First-principles data

Crystal & Symmetry & System & Theory & Remark & E$_{form}$ [eV] \\
\hline
YCuSi & P63/mmc & neutral Y interstitial, 24-atom cell, from the pure elements & DFT (LDA) & doubtful: it includes the strain energy of another functional's geometry & 2.08 \\
Hf$_2$Nb$_4$CN$_5$ & P3m1, trigonal & neutral N vacancy defect (VN) (site 4 of 5), 48-atom cell, from the pure elements & DFT-HSE06 & doubtful: it includes the strain energy of another functional's geometry & 3.10 \\
In$_3$AlAs$_2$Sb$_2$ & P1, triclinic & neutral Sb antisite on the In site (SbIn) (site 2 of 3), 32-atom cell, from the pure elements & rev-vdW-DF2 & doubtful: it includes the strain energy of another functional's geometry & 1.39 \\
Mg$_2$CdSn$_3$O$_6$ & Cm, monoclinic & neutral Mg vacancy defect (VMg) (site 2 of 2), 48-atom cell, from the pure elements & DFT (LDA) & doubtful: it includes the strain energy of another functional's geometry & 6.84 \\
Pt$_2$NiCu$_5$ & Pbam, orthorhombic & neutral Cu antisite on the Ni site (CuNi), 32-atom cell, from the pure elements & r2SCAN+rVV10 & - & -0.28 \\
Ti$_5$Ru$_4$Al & P4/mmm, tetragonal & neutral Ti antisite on the Al site (TiAl), 40-atom cell, from the pure elements & DFT-HSE06 & doubtful: it includes the strain energy of another functional's geometry & -0.18 \\
Sr$_8$Pd$_5$Au & I$\bar{4}$, tetragonal & neutral Au interstitial ($\mathrm{Au_{i}}$), 28-atom cell, from the pure elements & SevenNet-0 (machine-learned potential) & doubtful: the cell, or its vacuum, may be too small for this result & -0.38 \\
Y$_8$As$_4$PSe$_3$ & R$\bar{3}$m, rhombohedral & neutral As vacancy defect (VAs) (site 2 of 2), 32-atom cell, from the pure elements & DFT-PBEsol & - & 3.77 \\
K$_4$BeAs$_2$ & R$\bar{3}$m, rhombohedral & neutral K vacancy defect (VK) (4-fold site), 49-atom cell, from the pure elements & SevenNet-l3i5 (machine-learned potential) & - & 0.94 \\
Hg$_2$SeTe & R3m, rhombohedral & neutral Te antisite on the Se site (TeSe) (site 2 of 2), 32-atom cell, from the pure elements & DFT-PBEsol & - & 0.11 \\
BaSr$_2$Mg & C2/m, monoclinic & neutral Sr antisite on the Ba site (SrBa), 32-atom cell, from the pure elements & DFT-r2SCAN & - & 0.07 \\
Cd$_5$ZnS$_5$Te & P3m1, trigonal & neutral S vacancy defect (VS) (site 2 of 5), 36-atom cell, from the pure elements & r2SCAN+D4 & - & 3.35 \\
Sr$_2$IrPdO$_6$ & P$\bar{1}$, triclinic & neutral interstitial Li atom ($\mathrm{Li_{i}}$), 30-atom cell, from the pure elements & OFR2 & doubtful: it includes the strain energy of another functional's geometry & -1.81 \\
TiAl & P3m1, trigonal & neutral Al vacancy defect (VAl) (site 2 of 5), 40-atom cell, Al-rich & MS-B86bl & doubtful: it includes the strain energy of another functional's geometry & 1.08 \\
CaBi$_2$ZrO$_6$ & R3, rhombohedral & neutral Ca interstitial ($\mathrm{Ca_{i}}$), 30-atom cell, from the pure elements & DFT-HSE06 & - & -0.35 \\
In$_2$Al$_4$P$_5$As & P3m1, trigonal & neutral As antisite on the P site (AsP) (site 4 of 5), 48-atom cell, from the pure elements & DFT-PBEsol & - & 0.18 \\
Au$_{14}$ZnIn & P4/mmm, tetragonal & neutral interstitial B atom ($\mathrm{B_{i}}$), 32-atom cell, from the pure elements & r2SCAN+SOC & doubtful: it includes the strain energy of another functional's geometry & 1.75 \\
Rh$_3$PtGa$_2$ & P2/m, monoclinic & neutral Pt vacancy defect (VPt), 24-atom cell, from the pure elements & optB88-vdW & doubtful: it includes the strain energy of another functional's geometry & 1.30 \\
RuSbP & Pmn2$_1$, orthorhombic & neutral Ru vacancy defect (VRu), 24-atom cell, from the pure elements & DFT-r2SCAN & - & 3.50 \\
α-KLuW$_2$O$_8$ & - & neutral O vacancy defect (VO) (site 3 of 4), 48-atom cell, from the pure elements & DFT-HSE06 & doubtful: it includes the strain energy of another functional's geometry & 5.48 \\
TiMo$_3$Se$_8$ & Pmm2, orthorhombic & neutral Ti antisite on the Mo site (TiMo) (site 3 of 3), 48-atom cell, from the pure elements & rVV10 & - & -0.56 \\
YPt$_2$Cu$_2$ & I4/mmm, tetragonal & neutral Pt antisite on the Cu site (PtCu), 25-atom cell, from the pure elements & DFT-r2SCAN & - & -0.24 \\
Mg$_4$La$_2$PdAu & Amm2, orthorhombic & neutral La antisite on the Mg site (LaMg) (next to 1 Au, 5 La, 4 Mg and 2 Pd), 32-atom cell, from the pure elements & DFT-HSE06 & doubtful: it includes the strain energy of another functional's geometry & 0.91 \\
TiMo$_3$S$_6$Te$_2$ & P1, triclinic & neutral S vacancy defect (VS) (site 5 of 6), 24-atom cell, from the pure elements & r2SCAN+D3(BJ) & - & 3.71 \\